formula & system & method & remark & isotropic part of the ²⁹Si hyperfine tensor [MHz] & ²⁹Si dipolar hyperfine coupling T (A∥ = a$_{iso}$ + 2T) [MHz] \\
\hline
diamond cubic Si & carbon–cobalt defect pair (C$_{Si}$–Co$_{i}$), charge 0, spin 1/2, about C2v symmetry, nucleus: Si with 4 Si at 2.35 to 2.46 Å and 1 Co at 2.66 Å, 2.66 Å from the atom with the most spin, mean of 4 alike & HSE & rough, as it's sensitive to the k-mesh; the isotropic part lacks core polarization & -7.08 & 1.91 \\